Relaxed structures from a DFT study of Sn on Zn's site near the interface of amorphous Al2O3 on amorphous InGaZn4O7

They can include metastable forms and reference structures, such as a clean host or a free molecule. Learned potentials proposed many of the starting structures, and made any amorphous part.

A periodic cell (Al52Ga11In11O155SnZn43, charge +2), relaxed in r2SCAN:
273
Lattice="11 0 0 0 11 0 0 0 25.5228" pbc="T T T"
O 2.166 0.291 0.036
Zn 10.335 7.894 0.039
Al 3.6 1.326 0.057
O 8.43 7.692 0.102
Zn 0.54 1.307 0.152
O 5.57 4.01 0.197
Al 10.652 4.537 0.317
Zn 5.01 8.841 0.268
Ga 6.641 0.478 0.488
Zn 1.997 7.004 0.505
O 6.961 9.7 0.545
In 7.462 5.709 0.603
O 3.178 8.84 0.839
O 5.798 7.26 1.26
O 2.957 5.57 1.408
Zn 8.656 2.205 1.455
O 3.989 1.871 1.703
O 10.461 1.516 1.819
In 7.77 8.427 2.048
O 6.867 1.268 2.131
O 7.806 3.82 2.126
O 10.825 4.406 2.092
O 1.031 7.575 2.204
In 5.758 3.122 2.258
Sn 4.371 6.533 2.356
O 8.149 6.44 2.496
Zn 2.352 8.989 2.662
Zn 1.073 5.715 2.842
O 9.56 9.345 2.844
Zn 10.745 10.88 2.785
Ga 3.071 0.981 3.068
O 1.685 10.722 3.099
Zn 0.33 2.746 3.161
O 5.044 4.964 3.314
In 8.958 4.834 3.603
Zn 10.623 7.885 3.626
O 6.966 9.518 3.609
O 3.839 7.92 3.669
O 2.185 2.457 3.806
O 4.412 10.996 3.849
Zn 6.311 0.582 3.866
O 5.487 2.585 4.378
O 10.456 6.085 4.417
O 2.19 5.446 4.463
Ga 8.643 9.974 4.537
Zn 5.356 8.967 4.551
O 10.222 3.275 4.742
O 10.248 0.093 4.78
In 3.483 3.754 4.787
Zn 5.867 5.73 4.925
O 1.004 8.415 4.97
Zn 2.605 7.275 5.185
Zn 1 10.362 5.305
O 7.657 0.357 5.351
O 7.747 5.191 5.387
O 9.076 8.372 5.41
Zn 4.283 0.509 5.733
In 0.474 4.762 5.698
O 6.248 7.435 5.678
Zn 9.476 1.592 5.878
O 4.749 4.66 6.118
Ga 7.992 6.981 6.064
O 2.449 0.26 6.22
In 6.468 3.212 6.239
O 5.069 9.791 6.253
O 1.954 3.58 6.652
In 10.744 7.977 6.708
O 3.277 7.761 6.902
O 5.39 1.473 7.036
Zn 6.656 10.826 6.959
Zn 1.565 1.667 7.084
O 8.198 2.419 7.131
O 0.569 6.135 7.355
Zn 5.316 8.237 7.402
O 0.733 9.587 7.459
Zn 2.776 9.62 7.472
O 10.729 1.534 7.567
O 8.884 7.134 7.721
Zn 4.709 5.12 8.012
Zn 2.341 6.772 8.242
O 6.252 4.005 8.262
O 6.771 9.582 8.431
Zn 9.731 2.904 8.524
Ga 2.018 3.843 8.54
Zn 4.266 1.189 8.607
O 5.629 6.745 8.58
Zn 0.062 10.925 8.676
Zn 7.039 2.329 8.823
O 2.591 2.126 8.905
Zn 10.26 5.752 8.945
O 3.872 10.3 8.933
Zn 7.237 5.564 9.045
O 3.137 5.149 9.133
O 8.816 4.499 9.306
In 8.358 8.568 9.344
O 0.418 4.041 9.382
O 9.562 10.206 9.703
O 2.304 7.786 9.814
O 5.733 1.377 9.951
O 8.607 2.066 10.072
Zn 5.696 10.237 10.102
O 10.412 7.186 10.234
O 1.188 0.007 10.276
Zn 5.513 7.283 10.436
O 7.528 7.039 10.473
In 2.851 9.622 10.713
Ga 8.588 0.402 10.842
In 2.176 1.718 11.015
Ga 1.057 7.299 11.049
Ga 8.459 3.685 11.122
O 6.628 3.946 11.29
Zn 3.463 5.125 11.265
O 4.767 8.848 11.259
O 7.275 10.233 11.257
Ga 5.438 2.503 11.38
Zn 0.437 4.413 11.362
O 3.734 3.207 11.489
Zn 10.818 10.045 11.457
O 3.534 0.328 11.794
O 9.636 4.952 11.824
Zn 8.999 6.937 11.785
O 1.701 5.801 12.017
O 4.943 6.143 11.966
O 1.208 8.836 12.047
O 9.761 0.445 12.235
O 0.73 2.684 12.151
O 9.431 8.656 12.634
Zn 6.486 5.314 12.768
O 8.453 2.663 12.856
Zn 4.746 7.848 13.007
Zn 7.773 9.579 13.024
O 5.677 1.623 13.088
Ga 10.193 2.023 13.159
Al 4.161 0.538 13.401
O 8.021 6.233 13.6
Zn 0.025 8.589 13.704
Zn 9.682 5.277 13.797
O 3.009 7.54 13.862
Zn 4.319 3.288 14.046
Al 2.003 6.084 14.023
Ga 7.12 2.432 14.1
Zn 1.596 2.683 14.149
O 6.365 8.323 14.088
O 2.717 4.437 14.199
O 0.215 6.664 14.206
O 3.229 1.677 14.257
O 6.187 4.079 14.31
O 4.244 9.981 14.307
O 0.249 1.238 14.392
O 10.497 3.698 14.383
O 7.219 10.649 14.571
O 1.25 9.624 14.838
Al 2.871 8.925 14.932
Al 7.589 7.313 14.965
Al 5.804 9.764 15.23
Al 0.377 0.001 15.55
O 7.812 1.898 15.736
O 9.076 7.813 15.82
Al 8.14 0.189 15.947
O 9.719 10.417 15.927
Al 5.892 4.779 16.043
O 4.345 5.703 15.981
O 1.814 6.017 15.968
Al 0.168 6.714 16.04
O 4.587 3.257 16.13
Al 10.744 3.762 16.104
Al 2.957 4.445 16.127
O 1.486 3.261 16.238
O 6.838 6.37 16.223
O 5.33 0.164 16.514
O 10.091 5.407 16.56
O 3.202 8.412 16.576
O 6.397 8.904 16.673
O 7.386 4.147 16.966
Al 9.738 8.968 16.953
O 0.886 0.538 17.066
Al 4.829 1.786 17.072
O 0.335 8.19 17.06
O 9.845 2.845 17.238
Al 3.511 6.503 17.382
Al 1.6 2.006 17.517
Al 7.95 2.523 17.513
Al 8.526 5.379 17.511
O 7.739 0.037 17.698
Al 6.421 7.466 17.782
Al 1.929 8.65 17.808
O 3.273 1.546 17.904
O 3.063 4.735 17.91
Al 6.081 10.251 17.936
O 6.152 2.331 18.18
O 5.025 6.555 18.409
O 7.78 6.612 18.561
O 2.43 7.203 18.617
O 9.468 9.433 18.652
O 2.219 10.035 18.816
O 1.081 2.948 18.917
O 8.762 1.911 19.102
Al 10.18 3.076 19.091
O 9.166 4.583 19.07
O 5.965 8.832 19.05
Al 8.938 0.148 19.217
Al 3.319 0.354 19.21
O 5.078 0.142 19.265
Al 2.492 4.188 19.458
Al 5.731 3.098 19.692
O 6.443 4.689 20.043
Al 5.177 5.927 20.049
Al 9.998 8.501 20.04
O 3.929 3.105 20.085
O 1.127 5.302 20.063
Al 8.178 5.623 20.128
O 0.723 8.411 20.13
O 10.672 0.256 20.241
Al 2.012 6.969 20.32
Al 1.184 10.147 20.382
O 9.343 6.989 20.465
Al 5.014 8.65 20.539
O 7.748 10.797 20.537
O 3.559 5.576 20.628
Al 6.09 0.342 20.772
O 2.453 0.432 20.762
O 10.509 3.033 20.944
O 3.293 8.339 20.986
O 5.892 2.053 21.12
O 5.829 7.162 21.156
Al 0.553 4.365 21.407
Al 10.733 1.425 21.649
O 9.532 9.193 21.638
O 5.279 10.013 21.613
Al 4.25 2.609 21.814
O 2.166 3.755 22.039
O 8.357 5.537 22.009
O 1.815 6.646 22.142
Al 9.018 7.279 22.178
Al 8.372 10.473 22.208
O 0.962 10.06 22.318
Al 2.347 0.302 22.548
O 9.235 1.101 22.523
Al 3.267 5.324 22.48
O 3.953 1.138 22.771
O 4.687 4.052 22.817
Al 2.961 8.054 22.759
O 1.065 1.59 22.929
O 7.606 7.944 22.941
O 6.83 0.31 23.022
O 10.774 4.832 22.953
Al 5.951 7.208 23.024
O 4.197 6.802 23.149
Al 8.949 4.559 23.31
O 10.416 7.504 23.313
Al 10.597 9.349 23.283
Al 5.058 10.594 23.332
O 7.543 3.353 23.376
O 3.238 9.836 23.498
Al 7.905 1.638 23.552
Al 0.828 6.333 23.651
Al 1.642 3.229 23.754
Al 6.045 4.21 23.944
O 8.937 9.922 23.885
O 5.733 8.88 24.02
O 2.253 5.069 24.088
O 6.531 5.872 24.144
O 1.945 7.829 24.271
Al 7.627 8.884 24.487
O 3.021 2.721 24.77
O 0.273 9.55 25.024
Al 2.099 9.55 25.009
O 5.021 0.372 25.095
O 0.372 3.132 25.065
O 9.043 4.703 25.101
O 8.007 1.47 25.286
O 0.272 6.143 25.431
Zn 3.583 4.417 25.453

A periodic cell (Al52Ga11In11O155SnZn43, charge +1, net moment 1 μB), relaxed in r2SCAN:
273
Lattice="11 0 0 0 11 0 0 0 25.5228" pbc="T T T"
Al 3.541 1.262 0.02
O 5.442 3.881 0.162
O 8.475 7.715 0.163
Zn 0.538 1.329 0.269
Al 10.681 4.517 0.323
Zn 5.077 8.795 0.324
Ga 6.584 0.487 0.514
Zn 2.076 7.03 0.454
Zn 10.413 7.793 0.563
O 6.918 9.698 0.603
In 7.6 5.748 0.657
O 3.518 8.274 1.239
O 2.914 5.513 1.433
O 6.069 7.11 1.447
Zn 8.578 2.269 1.451
O 3.898 1.809 1.66
O 10.381 1.521 1.842
O 6.814 1.353 2.12
O 7.714 3.974 2.055
O 10.829 4.393 2.108
In 7.775 8.434 2.129
O 0.874 7.513 2.156
In 5.643 3.188 2.259
Sn 4.343 6.652 2.307
O 8.774 6.58 2.533
Zn 1.258 5.602 2.661
Zn 2.243 8.847 2.846
Zn 10.743 10.862 2.817
O 9.548 9.341 2.956
O 1.681 10.663 2.95
Ga 3.038 0.93 3.067
Zn 0.301 2.72 3.197
O 4.885 5.008 3.309
Zn 10.453 7.659 3.601
O 6.949 9.553 3.647
In 8.914 4.796 3.653
O 2.142 2.409 3.802
O 4.401 10.971 3.841
Zn 6.284 0.618 3.854
O 3.823 7.826 3.856
O 5.403 2.594 4.353
O 1.941 5.424 4.488
Zn 5.34 8.951 4.569
Ga 8.64 10.023 4.603
O 10.166 3.336 4.715
O 10.269 0.159 4.797
In 3.386 3.772 4.785
Zn 5.716 5.782 4.939
O 0.957 8.371 4.852
O 9.952 6.273 5.069
O 7.637 0.446 5.33
O 7.544 5.029 5.286
Zn 2.546 7.201 5.257
Zn 0.924 10.303 5.405
O 6.368 7.415 5.643
Zn 4.283 0.535 5.71
In 0.348 4.772 5.804
O 8.951 8.628 5.76
Zn 9.443 1.599 5.902
Ga 8.141 6.867 5.944
O 4.635 4.682 6.132
O 2.443 0.239 6.198
In 6.457 3.248 6.189
O 5.055 9.79 6.275
O 1.888 3.568 6.668
In 10.74 7.912 6.654
O 3.293 7.735 6.924
Zn 6.659 10.845 6.937
O 5.394 1.492 7.015
Zn 1.564 1.648 7.078
O 8.206 2.455 7.142
Zn 5.405 8.203 7.346
O 0.766 9.525 7.42
Zn 2.878 9.617 7.424
O 0.624 6.151 7.456
O 10.731 1.492 7.585
O 8.804 6.931 7.749
Zn 4.71 5.13 8.024
O 6.28 4.05 8.215
Zn 2.37 6.792 8.297
O 6.787 9.618 8.43
Zn 9.739 2.88 8.536
Ga 2.016 3.848 8.539
Zn 4.277 1.202 8.582
O 5.638 6.758 8.576
Zn 0.069 10.857 8.646
Zn 7.038 2.37 8.803
O 2.606 2.132 8.912
Zn 7.33 5.633 8.884
O 3.889 10.319 8.945
Zn 10.285 5.731 8.98
O 3.149 5.127 9.174
In 8.382 8.526 9.197
O 8.826 4.482 9.334
O 0.431 4.004 9.424
O 9.556 10.161 9.71
O 5.729 1.408 9.931
O 2.381 7.748 9.904
O 8.607 2.058 10.073
Zn 5.724 10.243 10.084
O 10.457 7.175 10.264
O 1.197 10.978 10.253
O 7.561 7.083 10.45
Zn 5.556 7.289 10.428
In 2.878 9.626 10.709
Ga 8.597 0.395 10.835
In 2.17 1.71 10.987
Ga 8.462 3.692 11.105
Ga 1.089 7.291 11.096
Zn 3.485 5.123 11.244
O 6.638 3.921 11.329
O 4.799 8.858 11.262
O 7.22 10.356 11.334
Ga 5.447 2.49 11.381
Zn 0.442 4.402 11.382
Zn 10.821 10.014 11.422
O 3.747 3.202 11.57
O 3.51 0.334 11.818
O 9.639 4.954 11.832
Zn 9.013 6.966 11.757
O 4.963 6.142 11.958
O 1.713 5.782 12.059
O 1.214 8.844 12.08
O 9.803 0.44 12.21
O 0.757 2.67 12.175
O 9.426 8.662 12.674
Zn 6.507 5.315 12.757
O 8.477 2.657 12.874
Zn 4.758 7.843 12.982
Zn 7.761 9.583 13.012
O 5.67 1.625 13.113
Ga 10.208 2.003 13.149
Al 4.154 0.55 13.414
O 8.027 6.239 13.61
Zn 0.034 8.627 13.72
Zn 9.69 5.29 13.782
O 3.016 7.537 13.845
Zn 4.313 3.293 13.984
Al 2.008 6.082 14.008
Ga 7.128 2.433 14.094
Zn 1.605 2.684 14.142
O 6.359 8.317 14.098
O 2.729 4.441 14.221
O 0.227 6.692 14.216
O 3.233 1.671 14.31
O 6.195 4.08 14.309
O 4.251 9.988 14.308
O 0.231 1.256 14.437
O 10.539 3.729 14.373
O 7.225 10.633 14.594
Al 2.89 8.924 14.902
O 1.274 9.649 14.895
Al 7.593 7.319 14.963
Al 5.802 9.754 15.23
Al 0.384 0.027 15.599
O 7.815 1.887 15.745
O 9.052 7.828 15.862
Al 8.15 0.179 15.952
Al 5.897 4.773 16.025
O 4.363 5.706 15.995
O 1.826 6.021 15.979
Al 0.182 6.713 16.035
O 9.733 10.416 15.96
O 4.591 3.266 16.123
Al 10.758 3.782 16.09
Al 2.977 4.445 16.124
O 6.862 6.365 16.235
O 1.496 3.278 16.253
O 5.319 0.156 16.533
O 10.09 5.424 16.549
O 3.253 8.373 16.531
O 6.361 8.895 16.681
Al 4.833 1.792 17.045
O 7.386 4.156 16.957
Al 9.741 8.967 16.985
O 0.823 0.603 17.134
O 0.342 8.19 17.06
O 9.85 2.877 17.226
Al 3.525 6.49 17.392
Al 1.613 2.05 17.54
Al 7.962 2.55 17.487
Al 8.508 5.419 17.476
Al 1.971 8.62 17.708
O 7.743 10.987 17.7
Al 6.42 7.468 17.784
O 3.286 1.556 17.909
O 3.072 4.737 17.925
Al 6.08 10.242 17.946
O 6.164 2.319 18.154
O 5.025 6.569 18.43
O 7.787 6.636 18.565
O 2.428 7.226 18.613
O 2.266 10.059 18.638
O 9.534 9.459 18.698
O 1.088 2.976 18.947
O 9.165 4.614 19.042
O 8.768 1.914 19.07
Al 10.172 3.11 19.067
O 6 8.827 19.062
Al 8.897 0.154 19.195
Al 3.371 0.343 19.188
O 5.105 0.138 19.305
Al 2.506 4.222 19.494
Al 5.746 3.094 19.659
O 6.453 4.684 20.009
Al 1.131 10.253 20.017
O 3.943 3.098 20.079
O 1.12 5.365 20.057
Al 8.184 5.643 20.11
Al 5.187 5.913 20.058
Al 10.012 8.554 20.137
O 0.754 8.533 20.198
O 10.674 0.29 20.26
Al 2.05 7.005 20.333
O 9.343 7.03 20.482
Al 5.069 8.614 20.548
O 7.762 10.806 20.541
O 3.561 5.572 20.622
O 2.396 0.291 20.713
Al 6.111 0.349 20.842
O 10.46 3.085 20.915
O 3.352 8.294 20.965
O 5.936 2.081 21.096
O 5.872 7.123 21.174
Al 0.529 4.405 21.382
Al 10.685 1.492 21.64
O 5.333 9.962 21.622
O 9.541 9.243 21.718
Al 4.311 2.626 21.801
O 2.146 3.814 21.992
O 8.361 5.51 21.986
O 1.826 6.683 22.162
Al 9.007 7.23 22.204
Al 8.36 10.512 22.226
Al 2.321 0.319 22.5
O 9.208 1.142 22.533
Al 3.26 5.318 22.49
O 3.944 1.129 22.661
O 1.071 1.656 22.787
O 4.692 4.061 22.807
Al 3.017 8.05 22.755
O 10.769 4.819 22.948
O 0.916 10.114 22.925
O 6.782 0.363 22.954
O 7.622 7.895 23
Al 5.973 7.163 23.06
O 4.215 6.781 23.155
Al 8.936 4.547 23.313
O 10.389 7.462 23.3
Al 5.04 10.557 23.322
O 7.516 3.37 23.393
O 3.288 9.83 23.389
Al 10.408 9.278 23.479
Al 7.861 1.659 23.562
Al 1.615 3.233 23.702
Al 0.796 6.347 23.662
O 8.803 9.977 23.927
Al 6.007 4.2 24.003
O 2.254 5.063 24.079
O 5.741 8.844 24.058
O 6.536 5.848 24.209
O 1.972 7.909 24.283
Al 7.612 8.845 24.554
Al 1.707 9.689 24.558
O 2.973 2.648 24.698
O 4.984 0.331 25.066
O 0.38 3.107 25.054
O 9.078 4.681 25.096
O 0.064 9.402 25.224
O 7.944 1.471 25.288
O 2.095 0.212 25.44
O 0.316 6.112 25.432
Zn 3.499 4.326 25.497

A periodic cell (Al52Ga11In11O155SnZn43, charge +1, net moment 1 μB), relaxed in r2SCAN:
273
Lattice="11 0 0 0 11 0 0 0 25.5228" pbc="T T T"
Zn 0.524 1.273 0.081
O 5.634 3.857 0.223
O 8.571 7.701 0.2
Al 10.624 4.55 0.327
Zn 5.093 8.821 0.371
Ga 6.687 0.433 0.47
Zn 10.585 7.875 0.456
In 7.509 5.735 0.624
O 6.994 9.652 0.581
Zn 3.664 4.096 0.655
O 3.243 8.909 0.739
O 3.088 5.916 1.3
O 5.833 7.178 1.317
Zn 8.698 2.184 1.409
O 4.003 1.737 1.635
O 10.492 1.499 1.78
O 6.971 1.17 2.121
O 7.846 3.791 2.105
O 10.842 4.472 2.119
In 7.785 8.41 2.126
O 0.71 7.695 2.176
In 5.862 2.976 2.288
Zn 1.281 5.849 2.268
Zn 2.296 8.842 2.443
O 8.218 6.42 2.542
Sn 4.573 6.378 2.64
O 4.343 4.341 2.805
Zn 10.726 10.856 2.751
Ga 3.071 0.893 3.001
O 9.531 9.337 2.978
O 1.692 10.618 3.01
Zn 0.325 2.777 3.128
In 8.916 4.784 3.636
O 3.736 7.975 3.612
Zn 10.575 7.798 3.746
O 6.956 9.515 3.672
O 2.14 2.341 3.763
Zn 6.369 0.559 3.892
O 4.431 10.992 3.851
O 1.954 5.514 4.292
O 5.675 2.482 4.372
Zn 5.255 9.028 4.504
Ga 8.681 10.013 4.616
O 10.226 3.371 4.702
In 3.304 3.804 4.658
O 10.318 0.181 4.752
O 9.922 6.297 4.92
O 0.963 8.425 5.019
Zn 5.778 5.896 5.053
Zn 2.569 7.286 5.128
Zn 1.106 10.386 5.089
O 7.554 5.051 5.311
O 7.702 0.392 5.398
Zn 4.312 0.585 5.71
In 0.4 4.89 5.665
O 6.476 7.502 5.718
O 9.063 8.648 5.777
Zn 9.492 1.578 5.912
Ga 8.243 6.898 5.939
O 4.63 4.678 5.966
O 2.459 0.252 6.158
In 6.528 3.231 6.151
O 5.02 9.793 6.258
O 1.865 3.6 6.577
O 3.343 7.693 6.83
In 10.808 8.057 6.806
O 5.421 1.486 7.038
Zn 1.551 1.656 7.008
Zn 6.65 10.821 6.951
O 8.249 2.463 7.139
O 0.627 6.17 7.375
Zn 5.451 8.221 7.351
Zn 2.925 9.607 7.379
O 10.746 1.495 7.584
O 0.927 9.481 7.69
O 8.881 6.968 7.75
Zn 4.686 5.124 7.914
O 6.252 4.05 8.134
Zn 2.39 6.822 8.235
O 6.774 9.582 8.428
Zn 9.738 2.888 8.534
Ga 1.984 3.85 8.466
Zn 4.263 1.213 8.588
O 5.613 6.73 8.557
Zn 0.115 10.903 8.683
Zn 7.024 2.385 8.78
O 2.572 2.134 8.851
Zn 7.284 5.621 8.896
Zn 10.256 5.739 8.92
O 3.9 10.32 8.935
O 3.14 5.116 9.075
In 8.385 8.535 9.241
O 8.789 4.492 9.323
O 0.404 4.03 9.363
O 9.558 10.184 9.688
O 5.732 1.418 9.922
O 2.434 7.693 9.894
O 8.591 2.065 10.063
Zn 5.699 10.246 10.091
O 10.451 7.165 10.226
O 1.198 0.013 10.309
O 7.537 7.07 10.437
Zn 5.521 7.282 10.412
In 2.859 9.619 10.682
Ga 8.581 0.397 10.817
In 2.189 1.731 10.986
Ga 1.089 7.274 11.046
Ga 8.44 3.696 11.101
Zn 3.469 5.136 11.194
O 6.615 3.934 11.309
Zn 0.425 4.407 11.344
O 4.781 8.851 11.257
O 7.229 10.313 11.299
Ga 5.431 2.495 11.378
Zn 10.811 10.028 11.441
O 3.728 3.213 11.481
Zn 8.999 6.941 11.745
O 3.546 0.332 11.783
O 9.628 4.954 11.822
O 4.939 6.142 11.948
O 1.705 5.773 12.031
O 1.203 8.822 12.03
O 0.731 2.681 12.142
O 9.762 0.439 12.21
O 9.411 8.648 12.633
Zn 6.475 5.313 12.762
O 8.457 2.67 12.866
Zn 4.735 7.847 12.986
Zn 7.752 9.58 13.015
O 5.661 1.633 13.104
Ga 10.191 2.011 13.132
Al 4.148 0.534 13.398
O 8.01 6.229 13.604
Zn 0.019 8.573 13.68
Zn 9.675 5.278 13.785
O 3.009 7.531 13.872
Zn 4.315 3.273 14.043
Al 2.005 6.071 14.012
Ga 7.12 2.436 14.102
Zn 1.582 2.69 14.135
O 6.344 8.313 14.103
O 2.725 4.43 14.218
O 0.219 6.662 14.218
O 3.208 1.67 14.254
O 6.181 4.08 14.32
O 4.23 9.983 14.32
O 0.223 1.246 14.397
O 10.517 3.716 14.383
O 7.208 10.629 14.591
O 1.237 9.615 14.817
Al 2.859 8.92 14.935
Al 7.576 7.306 14.967
Al 5.786 9.753 15.246
Al 0.368 10.99 15.532
O 7.792 1.89 15.75
O 9.045 7.823 15.838
O 9.712 10.422 15.941
Al 8.127 0.183 15.959
Al 5.89 4.769 16.048
O 4.349 5.697 16.009
O 1.821 6.009 15.981
Al 0.18 6.707 16.05
O 4.581 3.244 16.141
Al 10.744 3.761 16.105
Al 2.959 4.434 16.132
O 1.486 3.248 16.247
O 6.842 6.36 16.242
O 5.322 0.159 16.54
O 10.091 5.41 16.575
O 3.18 8.421 16.588
O 6.347 8.89 16.7
O 0.917 0.501 17.044
O 7.379 4.138 16.975
Al 9.731 8.969 16.961
Al 4.826 1.779 17.092
O 0.328 8.193 17.061
O 9.843 2.841 17.236
Al 3.491 6.497 17.394
Al 1.604 1.976 17.507
Al 7.946 2.521 17.524
Al 8.512 5.38 17.511
O 7.73 0.019 17.711
Al 6.407 7.456 17.802
Al 1.915 8.664 17.827
O 3.275 1.536 17.937
O 3.056 4.724 17.921
Al 6.071 10.242 17.965
O 6.143 2.329 18.209
O 4.998 6.57 18.447
O 7.761 6.595 18.582
O 2.391 7.19 18.614
O 9.474 9.43 18.666
O 1.075 2.914 18.909
O 2.212 10.04 18.855
O 8.773 1.896 19.102
Al 10.181 3.068 19.095
O 9.153 4.567 19.069
O 5.991 8.819 19.089
Al 8.931 0.135 19.23
O 5.078 0.126 19.308
Al 3.318 0.352 19.26
Al 2.459 4.146 19.442
Al 5.696 3.094 19.717
O 3.89 3.104 20.109
O 6.42 4.684 20.057
O 1.123 5.259 20.077
Al 8.178 5.604 20.137
Al 5.164 5.928 20.085
O 0.716 8.405 20.147
Al 9.99 8.494 20.061
O 10.682 0.247 20.287
Al 1.992 6.938 20.317
Al 1.184 10.136 20.433
O 9.346 6.97 20.466
Al 5.014 8.647 20.556
O 7.749 10.801 20.55
O 3.548 5.59 20.66
Al 6.097 0.341 20.833
O 2.464 0.413 20.827
O 10.519 3.03 20.944
O 3.285 8.333 20.953
O 5.842 2.052 21.148
O 5.778 7.156 21.236
Al 0.549 4.356 21.452
O 9.504 9.171 21.649
O 5.266 10 21.637
Al 10.737 1.437 21.681
Al 4.204 2.626 21.854
O 8.342 5.521 22.007
O 2.163 3.747 22.097
O 1.788 6.646 22.136
Al 9.029 7.261 22.188
Al 8.396 10.479 22.222
O 0.969 10.011 22.38
O 9.224 1.12 22.527
Al 3.23 5.315 22.485
Al 2.33 0.311 22.626
Al 2.859 8.13 22.686
O 4.668 4.085 22.817
O 3.91 1.192 22.88
O 6.824 0.311 22.976
O 1.048 1.602 22.973
O 10.747 4.816 22.976
O 7.635 7.869 23.025
Al 5.951 7.222 23.093
Al 8.923 4.545 23.315
O 4.128 6.865 23.267
O 10.409 7.485 23.303
O 7.499 3.361 23.374
Al 10.595 9.295 23.386
Al 5.077 10.53 23.364
Al 7.874 1.652 23.531
O 3.268 9.821 23.463
Al 0.775 6.355 23.72
Al 1.68 3.308 23.851
O 8.938 9.927 23.898
Al 5.987 4.187 24.003
O 2.247 5.14 24.089
O 5.768 8.857 24.066
O 6.446 5.864 24.214
O 1.897 7.871 24.223
Al 7.725 8.82 24.556
O 3.041 2.824 24.908
Al 2.1 9.528 25.004
O 5.079 0.342 25.069
O 0.382 3.147 25.107
O 9.016 4.672 25.102
Zn 3.166 6.689 25.089
O 0.274 9.555 25.1
O 8.027 1.441 25.252
O 2.172 0.315 25.366
Al 3.634 1.294 25.471
O 0.301 6.107 25.477
